Simulation summary

formula & space group & system & method & average nearest-neighbor distance [angstrom] & film thickness t from the outermost nuclear positions [angstrom] & shortest nearest-neighbor distance [angstrom] \\
\hline
GdPt2Si2(100) surface & P4/nmm & film thickness 6.3 Å & DFT (PBEsol) & 2.526 & 4.400 & 2.356 \\